crystal, case, functional, remark, solute energy relative to that at its most favourable site in bulk Ru (negative values indicate a segregation tendency) [eV]
O guest atom in an interstitial hole of the asymmetric 70° (10 -6 -4 1)/(8 -6 -2 -9) grain boundary of A3 (hcp) Ru, "site no. 1 of 137 in order of increasing energy from a machine-learning potential, 0.99 solutes per nm²", GGA-PBEsol, not checked against measurements, -2.66